DFT results

formula; symmetry; functional; remark; formation enthalpy [eV atom⁻¹]
ZnHg3STe3; Pmm2; DFT (LDA); doubtful: it includes the strain energy of another functional's geometry; -0.23
NbWCoAl6; No. 3; DFT-PBEsol; -; -0.15
TiNbZn4; No. 216; DFT-r2SCAN; -; -0.19
In4AlP3As2; Imm2; DFT (LDA); doubtful: it includes the strain energy of another functional's geometry; -0.28
ordered LaSe0.8S0.2; No. 139; PET-OMAD-S (machine-learned potential); -; -1.91
Au2AlBSe4; No. 82; PET-OMAD-S+D3(BJ) (machine-learned potential); -; -0.12
K2NaSbO4; I-4; DFT-HSE06; doubtful: it relaxed to a cell whose proportions differ from the given one's by over 8%; -1.61
InGa4AlSb6; No. 25; r²SCAN+D3(BJ); doubtful: it includes the strain energy of another functional's geometry; -0.20